HfO₂ (amorphous, bare surface), reaction [C6H6N]* + Ru(tmm)(CO)3 → [C6H6N]Ru(tmm)(CO)2* + CO (Ru(tmm)(CO)3 = tricarbonyl(trimethylenemethane)ruthenium) at a full inhibitor layer of aniline (bound by aniline → C6H6N* + H*; 1.7 per nm²), A = 1.19 nm² per cell; optB88-vdW//r²SCAN+rVV10 (remark: not checked against measurements; an unconfirmed saddle; one patch of a glass that a learned potential made); energy of the transition state with respect to the separated reactants: 1.23 eV; E_TS − E_IS, with the adsorbed state as initial state (IS): 2.16 eV
bare Ru(0001), bis(cyclopentadienyl)dimethylhafnium adsorbed on a full inhibitor layer of aniline (bound by aniline → C6H6N* + ½ H2; 1.9 per nm²), less one molecule per cell,, 1.57 nm² cell; r²SCAN+rVV10 (remark: not checked against measurements); molecular adsorption energy (negative if bound): -1.62 eV
bare TiN(100) surface, reaction [C2H6N]* + Mo(cht)(CO)3 → [C2H6N]Mo(cht)(CO)2* + CO (Mo(cht)(CO)3 = tricarbonyl(cycloheptatriene)molybdenum) at a full inhibitor layer of bis(dimethylamino)dimethylsilane (bound by SiMe2(NMe2)2 → SiC4H12N* + C2H6N*; 1.1 per nm²), less one molecule per cell,, cell footprint 1.78 nm², gas pressure set to 10 Pa; transition-state theory on optB88-vdW//r²SCAN+rVV10 (remark: not checked against measurements; a spectator ligand has slipped on or left its metal; an unconfirmed saddle; other bonds change too; with estimated vibrations); base-10 logarithm of the per-site net rate in s⁻¹ at 150 °C, assuming no competing reactions: -19.3; base-10 logarithm of the per-site net rate in s⁻¹ at 250 °C, assuming no competing reactions: -13.1; base-10 logarithm of the per-site net rate in s⁻¹ at 350 °C, assuming no competing reactions: -9.4
OH-terminated amorphous SiO₂ (4.1 OH nm⁻²), TiI4 adsorbed on a full inhibitor layer of (dimethylamino)trimethylsilane (bound by SiMe3(NMe2) + H* → SiC3H9* + C2H7N; 2.8 per nm²), less one molecule per cell,, A = 1.45 nm² per cell; r²SCAN+rVV10 (remark: one patch of a glass that a learned potential made; the slab has a lower form); minimum I(molecule)–Si(surface) distance: 3.94 angstrom; h(Ti) of the precursor above the uppermost heavy atom of the unperturbed layer: 1.5 angstrom; net Bader charge of the adsorbed molecule: 0.05 e
clean W(110), reaction [C4H9S]* + Hf(OtBu)4 → OtBu* + [C4H9S]Hf(OtBu)3 (Hf(OtBu)4 = tetrakis(tert-butoxo)hafnium) at a full inhibitor layer of butanethiol (bound by BuSH → C4H9S* + ½ H2; 6.1 per nm²), less one molecule per cell,, A = 1.48 nm² per cell; optB88-vdW//r²SCAN+rVV10 (remark: not checked against measurements; from a constrained structure, not a true saddle; the reference layer relaxed to a lower form); energy of the transition state with respect to the separated reactants: 7.31 eV; E_TS − E_IS, with the adsorbed state as initial state (IS): 8.65 eV
clean Cu(111), reaction [C2H3O2]* + Ru(chd)(CO)3 → [C2H3O2]Ru(chd)(CO)2* + CO (Ru(chd)(CO)3 = tricarbonyl(1,3-cyclohexadiene)ruthenium) at a full inhibitor layer of acetic acid (bound by AcOH → C2H3O2* + ½ H2; 6.7 per nm²), A = 1.48 nm² per cell; rev-vdW-DF2//r²SCAN+rVV10 (remark: not checked against measurements); ΔE, separated reactants → adsorbed products: 1.19 eV; ΔE_rxn (separated reactants → separated products): 1.19 eV
Si(100)-(2×1), with one H on each dimer atom, carrying the product of Mo(C6H6)2 → Mo(C6H6)* + C6H6, H2 adsorbed, A = 1.18 nm² per cell; transition-state theory on rev-vdW-DF2//r²SCAN+rVV10 (remark: not checked against measurements; a bond of the adsorbed molecule is much longer than in the gas; the precursor's own reaction is doubtful); activation energy of non-dissociative desorption at 250 °C (Arrhenius): 0.60 eV; log10 k_des (k_des in s⁻¹) for desorption of the intact molecule at 150 °C: 8.4; log10 k_des (k_des in s⁻¹) for desorption of the intact molecule at 250 °C: 9.8; log10 k_des (k_des in s⁻¹) for desorption of the intact molecule at 350 °C: 10.7; log10 k_des (k_des in s⁻¹) for desorption of the intact molecule at 450 °C: 11.3
bare Mo(110), reaction Mo(CO)6 → Mo(CO)5* + CO* at a full inhibitor layer of N,N-dimethylaniline (bound by PhNMe2 → C8H10N* + ½ H2; 2.0 per nm²), 1.54 nm² cell, gas at 10 Pa; transition-state theory on r²SCAN+rVV10 (remark: not checked against measurements; from a constrained structure, not a true saddle; other bonds change too; with estimated vibrations); base-10 logarithm of the per-site net rate in s⁻¹ at 150 °C, assuming no competing reactions: 0.9; base-10 logarithm of the per-site net rate in s⁻¹ at 250 °C, assuming no competing reactions: 0.1; base-10 logarithm of the per-site net rate in s⁻¹ at 350 °C, assuming no competing reactions: -0.5
a-Al₂O₃ with 7.2 F/nm², reaction F* + Hf(MeCp)2Me(OMe) → OMe* + Hf(MeCp)2MeF (Hf(MeCp)2Me(OMe) = methoxo(methyl)bis(methylcyclopentadienyl)hafnium), cell footprint 2.22 nm², gas pressure set to 10 Pa; transition-state theory on rev-vdW-DF2//r²SCAN+rVV10 (remark: this method missed its lab check on sticking probabilities; a higher saddle may lie on the way; one patch of a glass that a learned potential made; the slab has a lower form); base-10 logarithm of the per-site net rate in s⁻¹ at 150 °C, assuming no competing reactions: -2.1; base-10 logarithm of the per-site net rate in s⁻¹ at 250 °C, assuming no competing reactions: 0.6; base-10 logarithm of the per-site net rate in s⁻¹ at 350 °C, assuming no competing reactions: 0.7; base-10 logarithm of the per-site net rate in s⁻¹ at 450 °C, assuming no competing reactions: 0.0
amorphous Si₃N₄ with 4.3×10¹⁴ cm⁻² NH₂ and 4.3×10¹⁴ cm⁻² NH, reaction N-H* + MoCp2H2 → N-MoH(C5H5)2* + H2 (MoCp2H2 = bis(cyclopentadienyl)dihydridomolybdenum) at a full inhibitor layer of acetic acid (bound by AcOH + NH2* → C2H3O2* + NH3; 4.3 per nm²), less one molecule per cell,, A = 1.16 nm² per cell; rev-vdW-DF2//r²SCAN+rVV10 (remark: not checked against measurements; a structure isn't fully relaxed; from a constrained structure, not a true saddle; its edge-sharing tetrahedra may be unusually reactive; one patch of a glass that a learned potential made; the slab has a lower form); energy of the transition state with respect to the separated reactants: 2.60 eV; E_TS − E_IS, with the adsorbed state as initial state (IS): 3.36 eV; inhibitor-induced shift in transition-state energy (inhibited minus uninhibited surface, each at its best site): 0.78 eV